According to r2SCAN+rVV10, CaZrSb (I4/mmm, no. 139) has a ρλ figure of merit along the worst transport axis of 70.4 ×10⁻¹⁶ Ω m².
At the r2SCAN meta-GGA level, Ba₄MgIn₃ (P4/mmm, no. 123) shows a ρλ figure of merit along the worst transport axis of 34.0 ×10⁻¹⁶ Ω m² and a degree of spin polarization of the current of 7 %.
At the r2SCAN meta-GGA level, La₂Au₄GeSi₃ (P4̄m2, no. 115) shows a ρλ figure of merit along the worst transport axis of 36.5 ×10⁻¹⁶ Ω m².
At the r2SCAN meta-GGA level, Eu₅Nb₄O₁₅ (P3̄m1, no. 164) shows a ρλ figure of merit along the worst transport axis of 717 ×10⁻¹⁶ Ω m² and a degree of spin polarization of the current of 65 %.